[MACE-MPA-0 (machine-learned potential)] CoNi2Cu5 [Pm, #6], neutral antisite Ni on the Co sublattice (NiCo), 32-atom supercell, elemental reference states: formation enthalpy = -0.24 eV
[DFT (r2SCAN)] ordered Ta0.6Nb0.4N [P-6m2, #187], neutral missing N atom (VN) (next to 3 Nb and 3 Ta), 40-atom supercell, elemental reference states: formation enthalpy = 5.03 eV
[DFT-PBEsol] Hf5Pt3 [I4/mcm], neutral Hf vacancy (4-fold site), 32-atom cell, Hf-rich: formation enthalpy = 1.67 eV
[r2SCAN+SOC] Sc4AsSb2Bi [P2/m, #10], neutral antisite Bi on the As sublattice (BiAs), 32-atom supercell, elemental reference states (remark: doubtful: it includes the strain energy of another functional's geometry): formation enthalpy = 1.36 eV
[r2SCAN+D4] GaAl3PAs3 [P3m1], neutral Al vacancy (next to 4 As), 32-atom cell, from the pure elements (remark: doubtful): formation enthalpy = 4.20 eV
[hybrid DFT (HSE06)] cubic cesium sodium scandium hydride Cs2NaScH6 [Fm-3m, no. 225], neutral Na-on-Sc antisite, 40-atom cell, chemical potentials of the pure elements: formation enthalpy = 6.79 eV
[hybrid DFT (HSE06)] RhNi4CuAl6 [Amm2, #38], neutral missing Ni atom (VNi) (site 4 of 4), 24-atom supercell, elemental reference states (remark: doubtful: it includes the strain energy of another functional's geometry): formation enthalpy = 1.33 eV
[DFT (r2SCAN)] RuIr6Ni [P4/mmm, #123], neutral antisite Ru on the Ni sublattice (RuNi), 32-atom supercell, elemental reference states: formation enthalpy = -0.39 eV
[r2SCAN+rVV10] MgZn6Se7 [R3m, #160], neutral missing Se atom (VSe) (site 2 of 7), 42-atom supercell, elemental reference states: formation enthalpy = 3.90 eV
[DFT (LDA)] Hg5ZnTe6 [P3m1, #156], neutral missing Hg atom (VHg) (site 4 of 5), 48-atom supercell, elemental reference states (remark: doubtful: it includes the strain energy of another functional's geometry): formation enthalpy = 1.66 eV
[PET-OMat-S (machine-learned potential)] CaIn6Sn [P4/mmm], neutral In vacancy (site 2 of 2), 32-atom cell, from the pure elements: formation enthalpy = 0.51 eV
[r2SCAN+SOC] TiTa2Nb6 [C2/m, #12], neutral missing Ti atom (VTi), 36-atom supercell, elemental reference states (remark: doubtful: it includes the strain energy of another functional's geometry): formation enthalpy = 2.98 eV